Simulation summary

## amorphous SiO2 with 4.1 OH per nm², reaction O-H* + MoOCl4 → O-MoOCl3* + HCl at a full inhibitor layer of butylphosphonic acid (bound by BuPO3H2 + OH* → PC4H10O3* + H2O; 3.4 per nm²), 1.45 nm² cell
optB88-vdW//r²SCAN+rVV10 results
remark: not checked against measurements; from a constrained structure, not a true saddle; one patch of a glass that a learned potential made; the slab has a lower form; the true top may be higher
transition-state energy relative to the separated reactants: 2.08 eV
E_a from the adsorbed state: 3.09 eV
transition-state destabilization by the inhibitor (positive if raised), inhibited minus uninhibited surface at their respective best sites: 2.49 eV

## gas-phase HfH₃Cl fragmenting into HfH₃ and atomic chlorine
PBE0-D3(BJ)//ωB97X-D3(BJ) results
remark: not checked against measurements
BDE(0 K): 5.54 eV

## InP (F-43m) with Se on 3.7% of the P sites (7.3×10²⁰ cm⁻³), periodic array of neutral dopants, at the undoped r2SCAN+rVV10 lattice, no spin-orbit coupling
TASK on r²SCAN geometries results
remark: not checked against measurements
Ω_cell × rms electron–dopant matrix element M_kk′ for k and k′ 0.62 Å⁻¹ apart at 0.83 eV from the band edge: 83 eV Å³

## the aqueous cleavage of the Si-O bond of Si(OH)3-OSiH3 (a cluster model of SiO2) by water, no further explicit waters, etchant at 1 mol/L, an alternative to the lowest path found, direct path with no adduct
ωB97M-V/SMD//B3LYP-D4 results
remark: this method missed its lab check
Gibbs energy of activation at 25 °C taken as the largest increase from the reactants or any preceding minimum: 145.3 kJ/mol

## aqueous cleavage of the Ti-N bond of Ti(OOH)(OH)2-NHTi(OH)3 (a cluster model of titanium nitride in peroxide) by H3PO4, explicit solvation by 3 further H2O, 1 mol dm⁻³ etchant, mechanism in which the metal first coordinates the new ligand
ωB97M-V/C-PCM//B3LYP-D4 results
remark: this method missed its lab check; the metal has fewer neighbors than in many solids, so may react far more easily than its film; the metal may hold too few waters; ωB97M-V's barriers on metals are below measured ones; forms with a further bridge, which can be much lower, were left out
Gibbs energy of activation at 25 °C taken as the largest increase from the reactants or any preceding minimum: 59.2 kJ/mol
log10 of the pseudo-first-order Eyring rate constant per bond in s⁻¹ at 25 °C and 1 mol/L etchant: 2.4

## hydrogenated amorphous SiC with 42 atomic percent hydrogen (simulated as Si₄₀C₄₄H₆₀), reaction Si-Si + H2 → Si-H + H-Si of one molecule with one Si-Si bond, at one 2.49 Å bond picked for a low product, with the attacked Si bonded to 3 C and 1 Si, and the leaving Si to 1 H, 2 C and 1 Si at angles of 96°, 107° and 119° to the bond
rev-vdW-DF2 on r²SCAN+rVV10 geometries results
remark: not checked against measurements; the glass is a bond-switching model
energy of the molecular precursor state relative to the gas-phase molecule plus the empty glass: 1.21 eV

## amorphous InGaZnO4 of low density (4.75 g/cm³), O atom (neighbours Zn at 1.83 Å (which has 3 O), Zn at 1.94 Å (4 O), In at 2.03 Å (5 O)), defect-free, quenched sample 2, 1 eV broadening, energy scale calibrated to ZnO's measured peak
LAK with a full core hole on r²SCAN geometries results
remark: such values missed their lab check; a learned potential made the glass
E_onset (O K-edge, σ = 0.25 Mb): 531.16 eV
O K-edge XAS centroid (528–548 eV): 538.44 eV
energy of the 1st of 2 peaks in the oxygen K-edge X-ray absorption spectrum: 533.6 eV
O K-edge XAS peak position (peak 2 of 2): 537.0 eV

## tetragonal STO, aluminum substituting for titanium, charge +1, spin 1, about C1 symmetry, nucleus: O with 1 Al at 1.89 Å, 1 Ti at 1.95 Å and 3 Sr at 2.77 to 2.82 Å, 2.61 Å from the atom with the most spin
HSE06 hybrid DFT results
remark: some of the distortion may be the host's own
net p-electron spin within the atom's projector augmented-wave sphere: 0.119 electrons

## B-doped Ge (Fd-3m, 8.1×10²⁰ cm⁻³, 1.85 at.% substitutional B), neutral dopants arranged periodically, fixed undoped r2SCAN cell, without spin-orbit interaction, E_c evaluated at L
TASK on r²SCAN geometries results
remark: the same calculation in HSE06 missed its lab check
blue shift of the absorption edge of the undoped host at the same hole concentration in jellium: 0.745 eV
m*_opt (undoped host + jellium, same hole concentration): 0.275 mₑ
unscreened plasma energy of the pristine host with as many holes and a uniform compensating background charge: 2.02 eV

## HfN [Fm-3m], randomly placed O atoms on N sites, 12.0 per 100 lattice sites, or 24% of the N sites
r²SCAN on PBEsol geometries results
approximate Hf share of the projected DOS at the Fermi level: 84 %
approximate N share of the projected DOS at the Fermi level: 12 %
approximate O share of the projected DOS at the Fermi level: 4 %

## bare C54-TiSi2(001), Cl atom (bonded to Si; one of 2 alike) of intact adsorbed SiCl4, coverage 0.64 per nm²
r²SCAN ΔSCF on r²SCAN+rVV10 geometries results
remark: not checked against measurements; the thin slab distorts; the surface is metastable, as it has a lower form; at best metastable, as a reacted form is lower; a charge-transfer final state, so the main line may lie higher
Cl 2p3/2 core-level shift (CLS) from Cl bound to Si in gas-phase SiCl₄ after conversion to the vacuum scale by adding the adsorbate-free surface's work function: -1.80 eV
Cl 2p3/2 core-level shift minus its initial-state part, both relative to Cl bonded to Si in gas-phase SiCl₄ and with the adsorbate-free surface work function added: -2.42 eV

## gas-phase silylation MoH2Cp2 + SiH4 → MoH2(SiH3)Cp + CpH
PBE0-D3(BJ)//ωB97X-D3(BJ) results
remark: not checked against measurements
reaction enthalpy ΔH_r (298 K): 246.8 kJ/mol

## cation-deficient rocksalt AlN with 6.25% Ge and 2.08% compensating vacancies on the cation sublattice, σ = 0, single SQS configuration, Al₄₄Ge₃N₄₈
HSE06 on r²SCAN+rVV10 geometries results
remark: not checked against measurements
ΔE_v relative to wurtzite (anion alignment): -0.53 eV
E_CBM − E_CBM(wurtzite), aligned at the anions: 0.13 eV

## O vacancy holding one H in amorphous In-Zn oxide (In:Zn = 1:1), avg. over sites
HSE06 (relaxed in HSE06) results
remark: a learned potential made the glass; not checked against measurements; only 9 of 21 sites gave a value; in r2SCAN it would probably ionise first at some sites
lowest barrier for a single H hop between metal atoms, charge state +1: 1.39 eV

## (100)-oriented Si substrate (2×1, every dimer atom bonded to one Cl) relative to an amorphous SiO₂ substrate (4.1 OH/nm²), initial uptake of (tert-butyl)phosphine with no inhibitor, gas-phase precursor at a pressure of 10 Pa
transition-state theory on r²SCAN+rVV10 (no better than guessing on published processes) results
remark: this method missed its lab check on sticking probabilities; first steps on ideal surfaces, not a film's selectivity; one patch of a glass that a learned potential made; the limits are for a further step that takes 1 s or no time; the slab has a lower form; this approach missed its lab check on selectivity; uptake on Cl-terminated Si is rough; uptake on SiO2 may be too low
lower bound of the common logarithm of the Cl-terminated Si to SiO₂ uptake-rate ratio at T = 400 °C: 6.6
lower bound of the common logarithm of the Cl-terminated Si to SiO₂ uptake-rate ratio at T = 500 °C: 5.8
lower bound of the common logarithm of the Cl-terminated Si to SiO₂ uptake-rate ratio at T = 600 °C: 5.1
high end of the range of log10(rate of uptake on Si with Cl termination / rate on SiO₂) at 400 °C: 8.6
high end of the range of log10(rate of uptake on Si with Cl termination / rate on SiO₂) at 500 °C: 7.4
high end of the range of log10(rate of uptake on Si with Cl termination / rate on SiO₂) at 600 °C: 6.6

## AuCu3-type YSn3 [Pm-3m]
r²SCAN + SOC results
remark: not checked against measurements
areal ballistic conductance for transport normal to the (001) plane: 0.798 ×10¹⁵ S/m²
areal ballistic conductance for transport normal to the (110) plane: 0.772 ×10¹⁵ S/m²
areal ballistic conductance for transport normal to the (111) plane: 0.764 ×10¹⁵ S/m²
average Sharvin conductance per unit area over all plane orientations: 0.783 ×10¹⁵ S/m²

## gaseous Si(GeH3)Cl3, name: trichloro(germyl)silane
PBE0-D3(BJ)//ωB97X-D3(BJ) results
vertical ionization energy: 10.28 eV

## (101) head-to-tail 90° domain wall in ferroelectric orthorhombic HfO₂ (Pca21), a twin that exchanges a and c, by the operation (c,-b,a)
HSE06 on r²SCAN+rVV10 geometries results
remark: not checked against measurements
areal energy density of the domain wall: 612.7 mJ/m²
coherent domain-wall motion barrier per step, with O kept in its cation tetrahedron: 67.6 mJ/m²

## gaseous SrMe, name: methylstrontium
binary-encounter-Bethe (BEB) theory on Hartree-Fock orbitals with an ωB97M-V threshold results
remark: not checked against measurements
total electron-impact ionization cross section at the peak: 9.85 Å²
incident electron energy at maximum ionization cross section: 40 eV

## OSG (SiCOH) with one methyl group per Si atom (modeled as Si₂₂C₂₂O₃₃H₆₆), reaction Si-O + HF → Si-F + H-O of one molecule with one Si-O bond, activated complex for one scissile bond of 1.64 Å, chosen for a low-energy TS, Si under attack linked to 2 O and 2 C, leaving-group O linked to 2 Si at 137° to that bond
r²SCAN+rVV10 results
remark: the glass is a bond-switching model; the highest of 2 saddles
attacked-Si Bader charge: 3.02 e
QTAIM charge of the leaving O atom: -1.57 e
net Bader charge on the reacting molecule's F: -0.83 e
transferred-H Bader charge: 0.70 e

## bare Pt(111) slab, reaction MoCl5 → MoCl4* + Cl*, 1.07 nm² of surface per supercell
r²SCAN+rVV10 results
remark: its electronic state is in doubt
net Bader charge of the reacting Pt atom at the TS: -0.22 e
net Bader charge of the reacting Mo atom at the TS: 1.71 e
net Bader charge of the reacting Cl atom at the TS: -0.39 e

## first transition state for Ge–Sn bond cleavage in GeH₃-SnH₃ (GeSn cluster model) by HF in water, 3 further explicit waters, etchant at 1 mol/L, direct path with no adduct; at this point: Ge-F forms, Ge-Sn breaks and 2 H transfers
B3LYP-D4/C-PCM results
length of the Ge–Sn bond to the leaving group: 3.834 angstrom
magnitude of the imaginary wavenumber: 126 cm^-1
germanium–fluorine separation along the forming bond: 1.837 angstrom
angle of the bond being formed to the leaving-group bond: 167 degrees

## amorphous In-Ga-Zn oxide (In:Ga:Zn = 2:1:1), O atom (bonded to 2 In, 1 Ga and 1 Zn; 3.82 Å from the defect) at interstitial H (charge +1; as a hydroxyl; nearest metals Zn at 2.5 Å, In at 2.6 Å, In at 2.7 Å, In at 2.9 Å and In at 3.2 Å)
LAK on r²SCAN geometries results
remark: such values missed their lab check; a learned potential made the glass
¹⁷O quadrupole coupling C_Q (eQV_zz/h): 3.07 MHz

## the reaction BH3* + Cl* → BH2* + HCl* on Mo(110) precovered with 8.9 Cl per nm², 1.12 nm² cell
r²SCAN+rVV10//rev-vdW-DF2 results
remark: not checked against measurements; the layer rearranges into a higher form than its reference, and a lower one may exist
ΔE_rxn (species adsorbed separately): 0.64 eV